Simulation summary

orthorhombic FeTaO4 (space group Pbcn, No. 60) by r2SCAN+U => rms displacement along one axis at 0 K (Fe) 0.040 Å, rms displacement along one axis at 0 K (Ta) 0.027 Å, rms displacement along one axis at 0 K (O) 0.053 Å